Task: estimate the DD-r²SCANH with spin-orbit coupling result for MgZn4Se5 in I-4.
Answer: computed bandgap 3.02 eV